Computed values

FeCo2Ni (P4mm), (110) surface, 7.0 Å film by PBEsol+DMFT -> theoretical band gap 0.00 eV
MgN4WZn2(100) slab (I-42m), 4.7-Å-thick slab by HISS -> theoretical band gap 1.59 eV
CdCsCuSSe (C2/m) by HSE06 -> theoretical band gap 2.90 eV
Pt5W(100) slab (Cmmm), 5.8-Å-thick slab by WC -> theoretical band gap 0.00 eV
Ge2Mg2Rh3 (R-3m) by r2SCAN+SOC -> theoretical band gap 0.00 eV
Li4Nb5O32Ta7 (P1) by DD-RSH-CAM -> theoretical band gap 5.94 eV
L21 GaRu2V(110) slab, 4.2-Å-thick slab by HSE06 -> theoretical band gap 0.00 eV
F6IrLi(10-10) slab (R-3), 4.5-Å-thick slab by r2SCAN -> theoretical band gap 0.28 eV
AsInS (P21/m) by sX-LDA -> theoretical band gap 0.00 eV
B19 MoRh(001) slab, 4.8-Å-thick slab by HSE06 -> theoretical band gap 0.00 eV [experiment: bulk MoRh (phase not stated): band gap 0 eV (a metal, no gap)]
Ag4Zn (Immm) by PBEsol -> theoretical band gap 0.00 eV
CdPb2Te3(001) slab (Immm), 6.6-Å-thick slab by HSE06 -> theoretical band gap 0.26 eV
CoSn8(10-10) slab (P-62m), 20.8-Å-thick slab by HSE06 -> theoretical band gap 0.00 eV
Ni2AuAgSn4 (C2/m), (010) surface, 6.1 Å film by HSE06 -> theoretical band gap 0.00 eV
AgBaTe3V(001) slab (P21/m), 9.5-Å-thick slab by HISS (remark: doubtful) -> theoretical band gap 1.03 eV
Ag2Au4Pd5(100) slab (P-1), 9.5-Å-thick slab by LDA -> theoretical band gap 0.00 eV
K2CaSn2S4 (C2/m), (100) surface, 19.5 Å film by LDA -> theoretical band gap 1.07 eV
Au3V(110) slab (P4/nmm), 6.6-Å-thick slab by r2SCAN (remark: doubtful) -> theoretical band gap 0.00 eV
Sc4Y (I4/m) by PBEsol -> theoretical band gap 0.00 eV
AlNiW(100) slab (Cmmm), 8.1-Å-thick slab by HSE06 -> theoretical band gap 0.00 eV
IrRu2W (Cmcm) by HSE06 -> theoretical band gap 0.00 eV
O3Po2S (Pn-3m) by rSCAN -> theoretical band gap 0.70 eV
YSi2, (10-11) film, about 8 Å thick, with Ga for the outermost Si by PBEsol -> theoretical band gap 0.00 eV
Be2SSe4Zn3(010) slab (Cm), 7.6-Å-thick slab by HSE06 -> theoretical band gap 3.59 eV
AlC4TiV2(010) slab (C2/m), 7.4-Å-thick slab by r2SCAN-L -> theoretical band gap 0.00 eV
Cd2Cl12Ir2KRb (C2) by LDA -> theoretical band gap 2.06 eV
ordered Ga0.4Al0.6P(11-20) slab (R3m), 7.7-Å-thick slab by PBEsol -> theoretical band gap 1.20 eV
Rh4Pt5Zn (P4/mmm) by HISS -> theoretical band gap 0.00 eV
Ag4Zr, (001) thin film, slab thickness ca. 14 Å, Miller indices {110} in the underlying cubic lattice, Cu substitution at the outermost Ag positions by HSE06 -> theoretical band gap 0.00 eV
In7Pd2Sc (I4/mmm) by LDA -> theoretical band gap 0.00 eV
Au3Cu, (0001) film, about 12 Å thick ({0001} on the underlying hexagonal axes), with Ag for the outermost Au by PBEsol -> theoretical band gap 0.00 eV
BiGaHfNi2Ti (Fdd2) by r2SCAN (remark: doubtful) -> theoretical band gap 0.47 eV